Computed values

ordered Sn1.5Ge1.5N4 [C2], antimony-for-germanium substitution (site 1 of 2), site fraction 1/6 by r2SCAN (remark: doubtful) → mean distance from the doped site to its 4 nearest neighbours 2.031 Å
ordered Hf0.25Zr0.75O2 [Pmm2], tantalum-for-zirconium substitution (site 2 of 2), site fraction 1/6 by r2SCAN → net spin moment of the cell 1 μB, largest spin moment on one atom 0.371 μB
alpha-Ti [P63/mmc], (0001) surface, 20.4 Å film by optB88-vdW (remark: doubtful: it includes the strain energy of another functional's geometry) → surface energy 2.13 J/m2 [experiment: Ti (P63/mmc): mean surface energy = 1.7 J/m²]
LaPd2In [P63/mmc], (10-10) surface, 4.0 Å film by PBEsol → work function 3.27 eV
AlCu [P4/mmm] by PBEsol → density of states within about 0.4 eV of the Fermi level 0.302 states/eV per atom
ordered GaP0.5As0.5 [Cm], neutral vacant arsenic site (site 1 of 2), supercell size: 32 atoms, reference: pure elements by r2SCAN → formation energy 3.87 eV
Si5Ge3 [P-43m] by PET-OMAD-S (machine-learned potential) → volume 20.9 Å³/atom
ordered MgPbS0.5Se1.5 [P1], neutral vacant sulfur site (next to 2 Mg and 4 Pb), supercell size: 32 atoms, reference: pure elements by LDA (remark: doubtful: it includes the strain energy of another functional's geometry) → formation energy 2.88 eV
C1b MnPtSb, neutral platinum-on-antimony antisite, supercell size: 24 atoms, reference: pure elements by optB88-vdW (remark: doubtful: it includes the strain energy of another functional's geometry) → formation energy 1.33 eV
ordered Ta0.25Nb0.75As1.5P0.5 [Cm] by PBE → density 7.528 g/cm³, mean distance to the nearest neighbour 2.591 Å, lattice constant a 9.296 Å, lattice constant b 3.375 Å, lattice constant c 13.77 Å, β of the conventional cell 97.33 °
Fe5Co4Ni [P4/mmm] by EAM (force field) → bulk modulus 174 GPa
Na3Cl2I [P-3m1] by PBE → volume 26.7 Å³/atom
PtNiGeSi [Pmc21], (010) surface, film thickness 18.0 Å by revPBE → density of states within about 0.2 eV of the Fermi level 0.408 states/eV per atom
Sn3S4Te2 [P3m1] by PBE+D3 → density of states within about 0.4 eV of the Fermi level 0.326 states/eV per atom
WN [P63mc], (10-10) surface, 7.5 Å film by PBE → density of states within about 0.4 eV of the Fermi level 0.585 states/eV per atom
GeBi2Te4, neutral vacant germanium site in a sheet, biaxial strain ε∥ = +1%, cell size 28 atoms by PBEsol → calculated widest gap near the Fermi level 0.863 eV, calculated gap between filled and empty levels 0.000 eV
nickel (Ni) by PBE → magnetic moment 0.66 μB/atom [experiment: saturation moment per atom = 0.6 μB (bulk)]
Te [Pm-3m] by LDA → density of states within about 0.2 eV of the Fermi level 0.527 states/eV per atom, mean Fermi velocity 16.50 10⁵ m/s
ordered In0.2Ga0.8Sb [Cm] by PBEsol → lattice constant a 7.589 Å, lattice constant b 4.382 Å, lattice constant c 18.09 Å
ordered K0.5Na0.5LaSn2O6 [Pmm2] by PW91 → calculated band gap 0.99 eV
Ga2InSb3 [P3m1], (11-20) surface, film thickness 4.4 Å by PBEsol → ionization potential 4.86 eV
ordered Ta0.6Nb0.4C [R-3m], boron-for-carbon substitution (next to 6 Nb), 6.67% B substitution by PBEsol → density of states within about 0.4 eV of the Fermi level 0.330 states/eV per atom
CoAgCu [I4mm], (110) surface, film thickness 3.7 Å by LDA → surface energy 1.70 J/m2
yttrium nitride (YN) [P63/mmc], neutral vacant nitrogen site, 48-atom simulation cell, N-rich chemical potentials by r2SCAN → formation energy 4.15 eV